Q: What does MACE-MPA-0 (machine-learned potential) give for tetragonal TiGeO₄ (space group I4̄, No. 82)?
A: The bulk modulus B_0 is 17 GPa.

Q: What does MACE-MPA-0 (machine-learned potential) give for tetragonal V₇Rh (space group I4/mmm, No. 139)?
A: The bulk modulus B_0 is 206 GPa.

Q: What does PBEsol give for orthorhombic Fe₃CoPtNi₇ (space group Pmmm, No. 47)?
A: The bulk modulus B_0 is 227 GPa.

Task: estimate the PBEsol result for cubic SrGeCl₆ (space group Fm3̄m, No. 225).
Answer: bulk modulus B_0 26 GPa

In the lab, Gd3Ga5O12 (Ia-3d) shows a bulk modulus of 168 GPa (garnet, single crystal, from measured elastic constants, Brillouin scattering).
Q: What does PBEsol give for Gd₃Ga₅O₁₂ garnet?
A: The bulk modulus B_0 is 167 GPa.

In the lab, HfN (rock salt, Fm-3m) shows a bulk modulus of 306 GPa (from single-crystal elastic constants).
Q: What does r²SCAN give for hexagonal hafnium nitride (space group P6₃/mmc, No. 194) (started as NiAs type)?
A: The bulk modulus B_0 is 257 GPa.

Q: What does PET-OMat-S (machine-learned potential) give for CoNi4Ru2Si4 (space group P3m1)?
A: The bulk modulus B_0 is 206 GPa.

Task: estimate the MACE-MPA-0 (machine-learned potential) result for tetragonal YMn₂SnSi (space group I4mm, No. 107) (remark: not the ground state).
Answer: bulk modulus B_0 81 GPa

Task: estimate the MACE-MPA-0 (machine-learned potential) result for trigonal ordered Sn₀.₅Ge₀.₁₂₅Si₀.₃₇₅ (space group P3m1, No. 156).
Answer: bulk modulus B_0 54 GPa

Task: estimate the GFN1-xTB (tight binding) result for Ga7P5Sb2 (space group R3m).
Answer: bulk modulus B_0 65 GPa

Q: What does PBEsol give for hexagonal CsAcTe₂ (space group P6₃/mmc, No. 194)?
A: The bulk modulus B_0 is 25 GPa.

Q: What does PET-OMAD-S (machine-learned potential) give for orthorhombic ZrPdSn (space group Pnma, No. 62)?
A: The bulk modulus B_0 is 122 GPa.

Task: estimate the PET-MAD-S 1.6 (machine-learned potential) result for tetragonal SrMgPd₂Hg (space group I4̄m2, No. 119) (on the lattice of SrMgPd2Zn).
Answer: bulk modulus B_0 90 GPa

Q: What does PET-OMAD-S (machine-learned potential) give for rhombohedral Cd₄SnSTe₄ (space group R3̄m, No. 166)?
A: The bulk modulus B_0 is 55 GPa.

Q: What does r²SCAN give for cubic LiCu₃ (space group Pm3̄m, No. 221)?
A: The bulk modulus B_0 is 108 GPa.

Q: What does PBEsol give for tetragonal YSb₂O₄Cl (space group P4/mmm, No. 123)?
A: The bulk modulus B_0 is 87 GPa.